{"formula": "B-substituted wurtzite Al0.67Sc0.33N (8.33% cation-site substitution)", "case": "(0001) film, in-plane biaxial strain -3%, a single quasi-random Al28Sc16B4N48 configuration", "xc": "PBEsol", "remark": "not checked against measurements", "low-frequency dielectric constant for E ⊥ c, clamped cell": 10.85, "clamped static relative permittivity along the c axis": 14.77}
{"formula": "In-substituted wurtzite Ga0.75Sc0.25N (12.5% cation-site substitution)", "case": "unstressed, disorder represented by a single Ga30Sc12In6N48 quasirandom cell", "xc": "HSE06", "remark": "not checked against measurements", "low-frequency dielectric constant for E ⊥ c, clamped cell": 10.26, "clamped static relative permittivity along the c axis": 12.36}
{"formula": "Zn-substituted wurtzite BeO (50% cation-site substitution)", "case": "unstressed, disorder represented by a single Be24Zn24O48 quasirandom cell", "xc": "HSE06", "remark": "not checked against measurements", "low-frequency dielectric constant for E ⊥ c, clamped cell": 8.87, "clamped static relative permittivity along the c axis": 9.35, "high-frequency dielectric constant perpendicular to the c axis": 3.36, "electronic contribution-only relative permittivity ε∞,33, 3 ∥ c": 3.42}
{"formula": "w-AlN with 6.25% Hf and 2.08% compensating vacancies on the cation sublattice", "case": "(0001) film, in-plane biaxial strain +3%, a single quasi-random Al44Hf3N48 configuration", "xc": "r2SCAN+rVV10", "remark": "not checked against measurements", "low-frequency dielectric constant for E ⊥ c, clamped cell": 8.75, "clamped static relative permittivity along the c axis": 11.03}
{"formula": "In-substituted wurtzite Al0.75Sc0.25N (16.7% cation-site substitution)", "case": "unstressed, disorder represented by a single Al28Sc12In8N48 quasirandom cell", "xc": "r2SCAN+rVV10", "low-frequency dielectric constant for E ⊥ c, clamped cell": 9.59, "clamped static relative permittivity along the c axis": 12.15}
{"formula": "Y-doped wurtzite AlN with Y on 8.33% of cation sites, filling adjacent (0001) planes one after another", "case": "supercell of Al44Y4N48, σij = 0 for all components", "xc": "PBEsol", "low-frequency dielectric constant for E ⊥ c, clamped cell": 9.11, "clamped static relative permittivity along the c axis": 10.47}
{"formula": "wurtzite-structure AlN containing 16.7 at.% zinc and 16.7 at.% zirconium relative to total cations", "case": "unstressed, disorder represented by a single Al32Zn8Zr8N48 quasirandom cell", "xc": "PBEsol", "low-frequency dielectric constant for E ⊥ c, clamped cell": 10.69, "clamped static relative permittivity along the c axis": 14.91}
{"formula": "Lu-substituted wurtzite Al0.83Sc0.17N (4.17% cation-site substitution)", "case": "unstressed, disorder represented by a single Al38Sc8Lu2N48 quasirandom cell", "xc": "r2SCAN", "low-frequency dielectric constant for E ⊥ c, clamped cell": 8.87, "clamped static relative permittivity along the c axis": 11.16}